C4H9PO4S (space group Pc), +3% uniaxial strain along [001] by HSE06+D3(BJ) (remark: doubtful) -> electron effective mass 1.92 m0
C16H48Ge4Ga2P2 (space group P-1, No. 2) by rVV10 -> electron effective mass 0.48 m0
rhombohedral MoS2, sheared by +2.25% between the [11-20] and [0001] axes by TASK (remark: doubtful) -> electron effective mass 0.63 m0 [experiment: MoS2 (P63/mmc): electron mass = 0.85 m_e (approximate, electron-doped surface layer, density of order 1e13 cm-2, ARPES)]
Mg2PbZnS4 (space group P3m1) by GGA-PBEsol -> electron effective mass 0.69 m0